compound  space group  system  method  remark  result
gas-phase dissociation InF3(NHMe2) → InF2(NHMe2) + F  -  -  r²SCAN-D4//ωB97X-D3(BJ)  not checked against measurements  bond dissociation energy at 0 K 4.74 eV
electron-impact ion-pair formation from gas-phase GeH₃(NCO) yielding GeH₃⁺ and NCO⁻  -  -  CCSD(T)//ωB97X-D3(BJ)  not checked against measurements  thermochemical threshold energy at 0 K 8.60 eV
molecular O₂ interstitial defect in amorphous InZnO (In/Zn = 2/1)  -  at a site beside a void where it rests at charge 0 as a triplet O2 molecule, with O bonded to Zn at 2.20 Å, and O bonded to Zn at 2.22 Å  hybrid DFT (HSE06)  a learned potential made the glass; not checked against measurements, and a related check on crystals missed; one site in one model; includes a lasting rearrangement of the glass  effective correlation energy U 0.06 eV
amorphous TiO2 with 4.1 OH per nm²  -  reaction O-H* + HfCl4 → O-HfCl3* + HCl at a full inhibitor layer of aniline (bound by aniline + OH* → C6H6N* + H2O; 2.7 per nm²), less one molecule per cell,, 1.46 nm² cell, gas at 10 Pa  transition-state theory on rev-vdW-DF2//r²SCAN+rVV10  not checked against measurements; one patch of a glass that a learned potential made; with estimated vibrations  log10 of the net rate per site in s⁻¹, ignoring competing reactions (150 °C) 3.9; log10 of the net rate per site in s⁻¹, ignoring competing reactions (250 °C) 4.1; log10 of the net rate per site in s⁻¹, ignoring competing reactions (350 °C) 4.1
product complex of the gas-phase reaction HfCpCl3 + Si(OSiH3)3 → HfCpCl2 + SiCl(OSiH3)3  -  doublet; second reactant: a molecular model of an E′ centre, which is a threefold Si with an unpaired electron; surface modeled: silica  ωB97X-D3(BJ)  -  Hf-Cl distance (bond that the reaction breaks) 3.87 Å; Hf-Cl Mayer bond order (bond that the reaction breaks) 0.03; Si-Cl distance (bond that the reaction forms) 2.03 Å; Si-Cl Mayer bond order (bond that the reaction forms) 1.23
alpha-quartz SiO2  P3221  S on O's site next to a vacancy of Si, charge 0, atom: S with 2 O at 1.62 Å and 1 Si at 2.47 Å, part of the defect  HSE06 ΔSCF on r²SCAN geometries  such values missed their lab check, which had only other elements  core-level S 2p binding-energy shift (relative to S on O's site at charge 0) 4.46 eV
pseudomorphic Cu/V(100)  -  -  r²SCAN+rVV10  -  biaxial misfit strain (positive if stretched) (against its own fcc (100)) 18.2 %; biaxial misfit strain (positive if stretched) (against bcc (100) at the same volume per atom) 5.3 %
amorphous HfO2 with 6.7 OH per nm²  -  full inhibitor layer of methoxytrimethylsilane (bound by SiMe3(OMe) + H* → SiC3H9* + CH4O), 1.19 nm² cell, 2.5 molecules per nm²  rev-vdW-DF2//r²SCAN+rVV10  r2SCAN+rVV10 missed its lab check on layers' densities and losses; one patch of a glass that a learned potential made  mean reaction energy per molecule -0.30 eV; reaction energy of putting back the most weakly held molecule -0.13 eV
O-covered Ir(111) (0.25 ML, fcc sites, 2×2)  -  C atom (bonded to 2 H, C and Al; one of 3 alike) of intact adsorbed AlEt3, coverage 0.98 per nm²  r²SCAN on r²SCAN+rVV10 geometries  at best metastable, as a reacted form is lower  Bader charge of C (ground state) -0.59 e; Bader charge of C (with the core hole, counting its charge) -1.31 e; adsorbate's gain of Bader electrons with the core hole (which overstates the charge transfer) 0.47
near-interface regular Zn–O bond, a-Al₂O₃ on a-In₃GaZn₂O₈  -  0.6 Å into the amorphous In3GaZn2O8 from interface 2, total charge 0, reaction: Zn-O + H2 → Zn-H + H-O  r²SCAN+rVV10  one path at one site in one model; may include a change elsewhere in the stack; the reactants have a lower arrangement; not checked against measurements  forward barrier 0.14 eV; reaction energy (final less initial state) -0.89 eV
gas-phase reaction V(NtBu)(OH)3 → V(NtBu)(OH)2 + OH  -  -  a collision-limit estimate on CCSD(T)//PBE0-D3(BJ)  not checked against measurements  log10 of an upper bound on the high-pressure rate constant in s⁻¹ (200 °C) -25.0; log10 of an upper bound on the high-pressure rate constant in s⁻¹ (300 °C) -17.3; log10 of an upper bound on the high-pressure rate constant in s⁻¹ (400 °C) -11.8
an adlayer of Me-amd on Sc/Si-terminated ScSi(010) (axes c < a < b)  -  1.6 nm² cell, Me-amd: N,N'-dimethylacetamidinate  rev-vdW-DF2  not checked against measurements; a forced packing, past saturation  mean formation energy per adsorbate (4.4 per nm², against CH4(g), NH3(g) and H2(g)) 2.93 eV
removal of the CH₃C(CH)C(CH₂)CH₃ ligand from adsorbed Ru(CH₃C(CH)C(CH₂)CH₃) on Ru(0001) to form Ru* + CH₃C(CH)C(CH₂)CH₃*  -  -  harmonic transition-state theory on r²SCAN+rVV10//rev-vdW-DF2  the same calculation in rev-vdW-DF2 missed its lab check on barriers  log10 of the forward rate constant in s⁻¹ (200 °C) 10.5; log10 of the forward rate constant in s⁻¹ (300 °C) 10.9; log10 of the forward rate constant in s⁻¹ (400 °C) 11.1; log10 of the backward rate constant in s⁻¹ (300 °C, per site at unit coverages) 7.5
[CdF(H₂O)₅]⁺ + F⁻ ⇌ [CdF₂(H₂O)₄] + H₂O in water  -  -  PBE0-D3(BJ)/SMD//B3LYP-D4 with no outer waters  the same calculation in ωB97M-V/SMD missed its lab check; the method's mean absolute error on like measurements is 8.8 log units  log10 of the binding constant at 25 °C 9.5
GaEt3 adsorbed on Si(100)-(2×1), with one H on each dimer atom  -  coverage 0.85 per nm², intact  r²SCAN+rVV10  -  net Bader charge on the adsorbate -0.05 e; vacuum level shift on adsorption 0.09 eV
gaseous tris(ethylcyclopentadienyl)yttrium (Y(EtCp)3)  -  C atom (bonded to 2 H and 2 C; one of 3 alike), isolated molecule  r²SCAN ΔSCF on r²SCAN+rVV10 geometries  its lab check passed, but lacked some of these elements  core-level C 1s binding energy (from the vacuum level, calibrated to one measured line) 290.50 eV; core-level C 1s binding-energy shift (relative to C bonded to 4 H in gaseous CH4) -0.34 eV; initial-state part of the C 1s shift (relative to C bonded to 4 H in gaseous CH4) 0.77 eV; final-state (screening) part of the C 1s shift (relative to C bonded to 4 H in gaseous CH4) -1.11 eV